Relaxed structures from a DFT study of the recoil ejection of H from the surface of hydroxylated β-Ga2O3(010), with 5.8 terminal OH and 5.8 bridging OH per nm²

They can include metastable forms, forms that only their symmetry keeps from distorting, and reference structures, such as a clean host or a free molecule. Many lattices were held, and may come from another functional. Learned potentials proposed many of the starting structures, and made any amorphous part.

A slab (48 Ga, 32 H and 88 O atoms), relaxed in r2SCAN with the first 64 atoms held:
168
Lattice="11.595 0 0 -2.9132 11.8541 0 0 0 25.8" pbc="T T F"
H 0.086 2.013 2
H 5.877 2.017 2.003
H 3.481 5.823 2.08
H 9.279 5.826 2.08
H 0.776 6.104 2.14
H 6.575 6.106 2.142
H 3.143 9.469 2.338
H 8.938 9.467 2.337
O 2.661 6.245 2.366
O 8.458 6.245 2.366
O -0.102 5.953 2.536
O 5.697 5.956 2.538
O 2.764 10.25 2.752
O 8.56 10.249 2.75
O -0.211 1.915 2.909
O 5.583 1.913 2.912
H -0.789 7.461 3.334
H 5.008 7.463 3.335
H 4.661 0.448 3.402
H 10.461 0.448 3.402
H -1.98 11.414 3.382
H 3.818 11.414 3.382
H 4.384 3.201 3.571
H 10.173 3.206 3.567
Ga 0.117 4.928 4.009
Ga 5.914 4.929 4.009
Ga 2.827 6.977 3.999
Ga 8.624 6.977 4
O 1.466 0.061 4.066
O 7.262 0.061 4.067
O -1.32 7.886 4.054
O 4.477 7.888 4.054
O 1.3 11.826 4.138
O 7.098 11.827 4.137
O 1.547 3.789 4.156
O 7.344 3.789 4.156
O 4.306 3.982 4.153
O 10.102 3.983 4.155
O 1.374 8.075 4.207
O 7.172 8.075 4.207
Ga 1.709 9.922 4.244
Ga 7.506 9.922 4.244
Ga 1.116 1.959 4.26
Ga 6.912 1.959 4.261
Ga 2.921 4.041 5.534
Ga 8.717 4.042 5.535
Ga 4.236 1.048 5.645
Ga 10.034 1.049 5.644
O 2.686 2.036 5.598
O 8.483 2.036 5.598
O 0.06 5.902 5.586
O 5.857 5.903 5.587
O 2.857 5.961 5.554
O 8.654 5.961 5.554
Ga -0.029 7.827 5.558
Ga 5.768 7.827 5.558
O 0.17 9.835 5.603
O 5.967 9.835 5.604
Ga -1.381 10.825 5.586
Ga 4.416 10.825 5.587
O 2.834 9.941 5.747
O 8.632 9.941 5.747
O 0.025 1.931 5.768
O 5.823 1.93 5.769
O 1.541 3.844 7.145
O 7.338 3.844 7.145
O 4.149 3.98 7.055
O 9.946 3.98 7.055
Ga -0.035 4.844 7.078
Ga 5.763 4.844 7.079
Ga 2.896 6.998 7.089
Ga 8.693 6.999 7.089
O -1.292 7.881 7.05
O 4.505 7.881 7.051
O 4.274 0.051 7.2
O 10.072 0.051 7.199
Ga 1.326 1.862 7.235
Ga 7.124 1.862 7.235
O 1.331 8.02 7.153
O 7.128 8.02 7.154
Ga 1.557 9.998 7.231
Ga 7.355 9.998 7.23
O -1.399 11.808 7.172
O 4.398 11.808 7.173
Ga 2.988 4.033 8.578
Ga 8.786 4.034 8.578
O 0.051 5.913 8.582
O 5.848 5.913 8.582
O 2.814 5.958 8.618
O 8.611 5.958 8.618
Ga -0.134 7.832 8.588
Ga 5.663 7.832 8.588
O 2.773 2.057 8.687
O 8.571 2.057 8.687
O 0.098 9.803 8.684
O 5.895 9.803 8.684
Ga -1.469 10.825 8.75
Ga 4.35 1.052 8.76
Ga 10.147 1.052 8.759
O 0.171 1.918 8.769
O 5.968 1.918 8.769
O 2.712 9.948 8.777
O 8.51 9.948 8.777
Ga 4.329 10.825 8.75
O 4.291 4.019 10.029
O 10.089 4.019 10.029
Ga 0.084 4.908 10.108
Ga 5.882 4.908 10.108
O -1.412 7.842 10.06
O 4.386 7.841 10.06
O 1.639 3.917 10.203
O 7.436 3.917 10.203
Ga 2.8 6.946 10.178
Ga 8.597 6.946 10.178
O 1.248 7.944 10.208
O 7.045 7.945 10.208
O 4.262 0.023 10.289
O 10.06 0.023 10.289
Ga 1.4 1.912 10.297
Ga 7.198 1.912 10.298
Ga 1.459 9.944 10.28
Ga 7.256 9.944 10.28
O -1.432 11.836 10.311
O 4.365 11.836 10.311
Ga 3.215 4.003 11.555
Ga 9.013 4.003 11.555
O 0.103 5.951 11.65
O 5.901 5.951 11.65
Ga -0.299 7.85 11.583
Ga 5.499 7.85 11.583
O 0.045 9.695 11.639
O 5.842 9.695 11.639
O 0.011 1.978 11.685
O 5.808 1.978 11.685
O 2.781 2.172 11.676
O 8.578 2.173 11.676
O 2.861 5.892 11.735
O 8.659 5.892 11.735
O 2.737 9.906 11.808
O 8.534 9.907 11.808
Ga 4.205 1.015 11.858
Ga 10.002 1.016 11.858
Ga -1.4 10.809 11.864
Ga 4.397 10.809 11.864
H -0.077 2.767 12.26
H 5.72 2.767 12.26
H -0.347 5.448 12.374
H 5.45 5.448 12.374
H 3.398 6.412 12.416
H 9.196 6.412 12.415
H 2.197 10.338 12.522
H 7.994 10.339 12.522
O 4.556 4.046 12.909
O 10.353 4.047 12.909
O -1.369 7.512 13.076
O 4.431 7.512 13.077
O 1.504 11.838 13.333
O 7.301 11.838 13.333
H -1.767 8.292 13.481
H 4.035 8.292 13.485
O -1.236 11.536 13.509
O 4.561 11.535 13.509
H 0.622 11.684 13.729
H 6.418 11.685 13.728
H 0.852 0.092 13.807
H 6.648 0.091 13.807
H 4.264 4.019 13.828
H 10.062 4.022 13.828
